First-principles data

rSCAN predicts that Vac_Br (q = 0) (next to 1 Sc) in KNa₂ScBr₆ [#146] (40-atom host supercell) has a net magnetic moment of the simulation cell (spin only) of 1 Bohr magnetons and a largest local spin magnetic moment μ_spin of 0.399 Bohr magnetons.
PBEsol predicts that C substituting for N (site 3 of 3) in Nb2Mo3N5 [P-6m2] (1 in 20) has a mean density of states in a window of roughly ±0.4 eV centred on EF of 0.416 states/eV per atom.
PBEsol predicts that Vac_Pd (q = 0) (13-fold site) in ordered Hf₁.₅Ti₀.₅Pd [#99] (24-atom host supercell) has a mean density of states in a window of roughly ±0.4 eV centred on EF of 0.787 states/eV per atom.
BEEF-vdW gives Vac_In (q = 0) (next to 4 In and 1 Te) in In₅Bi₂Te [#42] (32-atom host supercell, chemical potentials taken from the elemental phases) (remark: doubtful: it includes the strain energy of another functional's geometry) a ΔEf of 0.02 eV.
r2SCAN+D3(BJ)+SOC predicts that the (101) face of NaPoSe₂ [#141] (5.3 Å slab) has a theoretical band gap of 0.00 eV.
GW (G0W0 from r2SCAN) gives ZrS₂ (zirconium(IV) sulfide) [#227] a theoretical band gap of 1.43 eV. In experiments on ZrS2 (P-3m1), the band gap is 1.68 eV (n-type).
HSE06 gives the (100) face of Pt₅Cu [#12] (5.8 Å slab) (remark: doubtful: it includes the strain energy of another functional's geometry) a γ_surf of 1.89 J/m2.
r2SCAN predicts that the (112̄0) face of KPtO₆I [#149] (10.4 Å slab) has an electron affinity of 5.40 eV.
PBEsol gives a (101̄0) thin film of Sr₂Zn₆Ga₃ (~13 Å thick, indexed on the ordered crystal's axes) a mean density of states in a window of roughly ±0.2 eV centred on EF of 0.428 states/eV per atom.
r2SCAN+D3(BJ) gives the (110) face of VHfTaC₃ [#107] (4.4 Å slab) a mean density of states in a window of roughly ±0.2 eV centred on EF of 0.438 states/eV per atom.
SCAN gives Vac_Cd (q = 0) (site 1 of 3) in CsLiCd₃O₄ [#8] (27-atom host supercell) a theoretical largest spacing between adjacent energy levels near the Fermi level of 0.945 eV and a theoretical occupied-unoccupied gap of 0.000 eV.
HSE06 gives the (001) face of Zr₅S₂ [#15] (9.6 Å slab) a WF of 3.48 eV.